The 197Au Mössbauer resonance in HoAu in No. 63 was studied in r2SCAN meta-GGA, where its electric quadrupole splitting at the gold nucleus equals 2.28 mm/s, its main component V_zz of the EFG tensor at Au equals 21.5 ×10²¹ V/m² and its η_Q(Au) equals 0.06.